1. gas-phase dissociative electron attachment e⁻ + CF3CHFCF3 → i-C3F7 + H⁻, parent molecule: 1,1,1,2,3,3,3-heptafluoropropane: r2SCAN-D4//ωB97X-D3(BJ) (remark: not checked against measurements) thermochemical threshold energy at 0 K 3.40 eV
2. gas-phase dissociative electron attachment e⁻ + Zn(nBu) → Zn + nBu⁻: CCSD(T)//ωB97X-D3(BJ) (remark: not checked against measurements) thermochemical threshold energy at 0 K 0.57 eV
3. electron-attachment-induced fragmentation of vapor-phase CoOBr into CoBr⁻ and neutral O: PBE0-D3(BJ)//ωB97X-D3(BJ) (remark: not checked against measurements; a ground state's spin is unsure) thermochemical threshold energy at 0 K 2.60 eV
4. gas-phase dissociative electron attachment e⁻ + Ga(NEt2)3 → Ga(NEt2)2 + NEt2⁻: B2GP-PLYP-D3(BJ)//ωB97X-D3(BJ) (remark: not checked against measurements) thermochemical threshold energy at 0 K 2.56 eV
5. gas-phase ion-pair formation e⁻ + AlBr3(SMe2) → AlBr3⁻ + Me2S⁺ + e⁻: ωB97M-V//ωB97X-D3(BJ) (remark: not checked against measurements) thermochemical threshold energy at 0 K 8.37 eV
6. dissociative electron ionisation of an isolated SFBr molecule giving neutral SBr, F⁺ and 2 outgoing electrons: B2GP-PLYP-D3(BJ)//ωB97X-D3(BJ) (remark: not checked against measurements) thermochemical threshold energy at 0 K 20.70 eV
7. gas-phase dissociative ionization e⁻ + 4-CF3C6H4NH2 → C7H6F2N⁺ (SMILES Nc1ccc([C](F)F)cc1) + F + 2 e⁻, parent molecule: 4-(trifluoromethyl)aniline: r2SCAN-D4//ωB97X-D3(BJ) thermochemical threshold energy at 0 K 10.90 eV
8. gas-phase dissociative ionization e⁻ + SnH2(py) → SnH2 + pyridine⁺ + 2 e⁻, py: pyridine: PBE0-D3(BJ)//ωB97X-D3(BJ) (remark: not checked against measurements) thermochemical threshold energy at 0 K 9.90 eV
9. gas-phase dissociative electron attachment e⁻ + Ru(dmbd)(CO) → Ru(CO)⁻ + dmbd, dmbd: 2,3-dimethylbutadiene: r2SCAN-D4//ωB97X-D3(BJ) (remark: not checked against measurements) thermochemical threshold energy at 0 K 1.55 eV
10. gas-phase dissociative ionization e⁻ + RhCp(cod) → RhCp⁺ + cod + 2 e⁻, cod: 1,5-cyclooctadiene: r2SCAN-D4//ωB97X-D3(BJ) (remark: not checked against measurements) thermochemical threshold energy at 0 K 10.40 eV
11. loss of Br⁻ from MoO2Br on gas-phase electron attachment to leave neutral MoO2: PBE0-D3(BJ)//ωB97X-D3(BJ) (remark: not checked against measurements) thermochemical threshold energy at 0 K 0.66 eV
12. the gas-phase dissociative ionization e⁻ + MgCl(SH) → MgCl + SH⁺ + 2 e⁻: B2GP-PLYP-D3(BJ)//ωB97X-D3(BJ) (remark: not checked against measurements) thermochemical threshold energy at 0 K 13.74 eV